Relaxed structures from a DFT study of a free-standing 0.71 nm thick (110) film of Al3Zr (I4/mmm); D023 structure, 5 atomic layers, both faces Al-terminated

They can include metastable forms, forms that only their symmetry keeps from distorting, and reference structures, such as a clean host or a free molecule. Many lattices were held, and may come from another functional.

A film (16 Al and 4 Zr atoms), relaxed in PBEsol:
20
Lattice="5.654 0 0 2.827 8.6072 0 0 0 20.7" pbc="T T F"
Al 1.419 0 7.544
Al 4.235 0 7.544
Al 1.414 4.304 7.762
Al 4.241 4.304 7.762
Al 5.654 2.074 8.649
Al 2.827 6.533 8.649
Zr 2.827 2.046 8.995
Zr 5.654 6.561 8.995
Al 1.414 0 10.35
Al 4.241 0 10.35
Al 1.414 4.304 10.35
Al 4.241 4.304 10.35
Zr 5.654 2.046 11.705
Zr 2.827 6.561 11.705
Al 2.827 2.074 12.051
Al 5.654 6.533 12.051
Al 1.414 4.304 12.938
Al 4.241 4.304 12.938
Al 1.408 0 13.156
Al 4.246 0 13.156

A film (16 Al and 4 Zr atoms), relaxed in r2SCAN:
20
Lattice="5.654 0 0 2.827 8.6072 0 0 0 20.7" pbc="T T F"
Al 1.409 0 7.54
Al 4.245 0 7.54
Al 1.414 4.304 7.761
Al 4.241 4.304 7.761
Al 5.654 2.075 8.624
Al 2.827 6.532 8.624
Zr 2.827 2.04 8.994
Zr 5.654 6.567 8.994
Al 1.414 0 10.35
Al 4.241 0 10.35
Al 1.414 4.304 10.35
Al 4.241 4.304 10.35
Zr 5.654 2.04 11.706
Zr 2.827 6.567 11.706
Al 2.827 2.075 12.076
Al 5.654 6.532 12.076
Al 1.414 4.304 12.939
Al 4.241 4.304 12.939
Al 1.418 0 13.16
Al 4.236 0 13.16
